Computed values

triclinic Ga$_{3}$LaMg$_{9}$ in #2, In substituting for Mg (12-fold site), 1 out of 18 by r2SCAN => unit-cell parameter a 5.709 Å, length of lattice vector b 7.556 Å, unit cell dimension c 7.619 Å, average distance from the dopant site to its 12 nearest neighbors 3.137 Å, per-atom volume change ΔV/V$_{0}$ 0.363 %
monoclinic CoSc$_{5}$ in #12 by WC => N(E) within ~0.2 eV of E$_{F}$ 1.341 states/eV per atom
TaCr2 in Fd-3m, Cu substituting for Ta, 1 in 8 by r²SCAN+SOC => N(E) within ~0.4 eV of E$_{F}$ 0.760 states/eV per atom
InTi$_{3}$, (001) surface slab, thickness ≈ 10 Å, indexed as {10-10} in the underlying hexagonal cell, Al substituted for the outermost In by HSE06 => calculated band gap E$_{g}$ 0.00 eV
RbSrSb in P4/nmm, Si substituting for Sb, 1 in 8 by DD-r²SCANH => calculated largest energy gap near the Fermi level 1.237 eV, calculated occupied-unoccupied gap 1.237 eV, cell spin magnetic moment 1 Bohr magnetons, max. atomic spin moment m$_{s}$ 0.182 Bohr magnetons
VNi2Al in P4/mmm, (110) surface, 5.6 Å film by r2SCAN (remark: doubtful: it includes the strain energy of another functional's geometry) => γ$_{surf}$ 2.18 J/m2
tetragonal Pd$_{3}$MgSr$_{2}$Ge$_{4}$ in #115, neutral antisite Mg on the Ge sublattice (site 1 of 3), cell size N$_{atoms}$ = 30 by optB88-vdW => N(E) within ~0.4 eV of E$_{F}$ 0.469 states/eV per atom
φ-AgIn2 in I4/mcm, Ta substituting for In, 1 in 16 by r2SCAN => substitution energy 2.22 eV
tetragonal BiAu$_{4}$Sr$_{4}$Sb in #83 by SOGGA => N(E) within ~0.4 eV of E$_{F}$ 0.459 states/eV per atom, ΔE$_{mix}$ vs. P4/mbm Sr$_{2}$Au$_{2}$Bi and P4/mbm Sr$_{2}$Au$_{2}$Sb 3.640 meV atom⁻¹
tetragonal Ga$_{2}$In$_{9}$Mg in #123, Tl substituting for Ga, 1 out of 4 by HSE06 => N(E) within ~0.4 eV of E$_{F}$ 0.377 states/eV per atom
monoclinic Sn$_{5}$S$_{8}$Se$_{2}$ in #12 by HSE06+D3(BJ) => calculated smallest direct gap 1.745 eV, hole conductivity effective mass (directional harmonic mean) 0.603 mₑ
zincblende cadmium(II) sulfide, Ca substituting for Cd, 1 out of 16 by HSE06 => calculated largest energy gap near the Fermi level 2.237 eV, calculated occupied-unoccupied gap 2.237 eV [measured: undoped CdS (sphalerite, F-43m): band gap = 2.42 eV (298 K)]
(1 1 0) cubic GaCuGe surface in #216, 8.2 Å slab by LDA => N(E) within ~0.2 eV of E$_{F}$ 0.298 states/eV per atom
monoclinic Fe$_{8}$CrGe$_{3}$ in #5, small pair separation by r2SCAN (remark: doubtful: it includes the strain energy of another functional's geometry) => pair interaction energy E$_{int}$ (negative values indicate attraction) -0.079 eV
HfZrSbAs in P63mc, neutral Sb-on-As antisite, 32-atom cell, from the pure elements by r²SCAN+rVV10+SOC (remark: doubtful: it includes the strain energy of another functional's geometry) => ΔE$_{f}$ 1.54 eV
orthorhombic NiRbCsCl$_{5}$ in #44 by SOGGA => bulk modulus B$_{0}$ 12 GPa
In4GaPAs4 in Cm by r2SCAN => hole conductivity effective mass (directional harmonic mean) 0.069 mₑ
B4P2AsSb in Cm by r2SCAN (remark: doubtful) => CBM effective mass 0.29 mₑ
(1 0 0) tetragonal CuRu$_{4}$Nb$_{3}$ surface in #139, 4.4 Å slab by PET-MAD-S 1.6 (machine-learned potential) => γ$_{surf}$ 2.30 J/m2
ScAgH4Cr2O10 in P-1, Mo substituting for Cr, 1 in 6 by r²SCAN+rVV10 => calculated largest energy gap near the Fermi level 1.720 eV, calculated occupied-unoccupied gap 1.720 eV
HfZr2ZnO in Cmc21 by MACE-MPA-0 (machine-learned potential) => G$_{VRH}$ 64.27 GPa, aggregate Young's modulus Y (VRH) 169.1 GPa, maximum phonon frequency at Γ (simulation cell) 363.7 1/cm, ΔE$_{mix}$ vs. Cmcm Zr$_{3}$ZnO and Cmcm Hf$_{3}$ZnO -6.752 meV atom⁻¹, VRH Poisson's ratio 0.315, v$_{L}$ (polycrystal) 5.231 km/s
(1 0 0) tetragonal RhTa$_{8}$ surface in #139, 9.7 Å slab by r2SCAN => WF 3.91 eV
trigonal Zr$_{3}$HfSb$_{2}$As$_{2}$ in #156, neutral Sb self-interstitial, 32-atom simulation cell, with respect to the elemental phases by r²SCAN+rVV10 => ΔE$_{f}$ 4.48 eV
monoclinic ZrMgNa$_{2}$Se$_{4}$ in #10, neutral antisite Na on the Zr sublattice, cell size N$_{atoms}$ = 32 by r2SCAN => mean outward NN displacement Δr around the defect 0.187 Å, maximum change in position of a host atom 0.213 Å